First-principles data

Y2Se3 (P-3m1) / MN15-L / mean electron effective mass 0.41 m_e
Mg2CdHgTe4 (I-4), +3% biaxial strain in the (001) plane, other dimensions held / r2SCAN meta-GGA / mean electron effective mass 0.14 m_e
Mg₃O₆Sn₂Zn (P4mm, no. 99), at 3 GPa / rev-vdW-DF2 / mean electron effective mass 0.31 m_e
C₂H₆Hg (P2₁/c, no. 14), +1.12% shear strain between [001] and [010] / r²SCAN+D3(BJ)-ATM / mean electron effective mass 0.80 m_e
AlGa3O6 (R3), +1% biaxial strain in the (0001) plane / DFT-LDA / mean electron effective mass 0.27 m_e
CaMgRb₂Sb₂ (P4̄m2, no. 115), -0.5% uniaxial strain along [001] / r2SCAN meta-GGA / mean electron effective mass 0.19 m_e
zinc monoxide (ZnO) (P3m1, no. 156), +2.4% uniaxial strain along [11-20] / DFT-LDA / mean electron effective mass 0.14 m_e; vs expt.: unstrained ZnO (P63mc): electron mass 0.24 m_e (298 K)
KOTl (C2/m, no. 12), +1.6% uniaxial strain along [100] / vdW-DF / mean electron effective mass 0.41 m_e